Within r²SCAN, interstitial H at the coincidence interface of Si-terminated NiSi2(111) with O-terminated α-quartz SiO2(0001) (preferred site, area per solute 0.88 nm², surface cell ratio 7:4, relative rotation 19.1°, residual SiO$_2$ strain 2.4% / 2.4%) (remark: an idealized interface, with no sites tried inside the SiO2; the partner has distorted) is found to have a shortest H-Si distance from the solute of 1.61 Å, a shortest H-Ni distance from the solute of 1.62 Å, a Bader charge of the H solute of -0.62 e and a Voronoi volume of the H solute of 12.1 Å³.